Computed values

At the HSE06 level, Ga-site Li next to Ga-site Ca in β-gallia (charge -2, spin 1/2, on the Ga site with 4 O at a mean 1.84 Å and the Ga site with 6 O at a mean 2.00 Å, about C1 symmetry, nucleus: Ga with 6 O at 1.93 to 2.03 Å, 1.93 Å from the atom with the most spin) shows a ⁶⁹Ga quadrupole coupling constant of 9.72 MHz, a nuclear quadrupole coupling asymmetry η of 0.42, a Voronoi spin population of the atom of -0.006 electrons, a s contribution to the site's PAW-sphere spin magnetisation of -0.005 electrons, a net p-electron spin within the atom's projector augmented-wave sphere of -0.008 electrons and a d contribution to the site's PAW-sphere spin magnetisation of 0.002 electrons.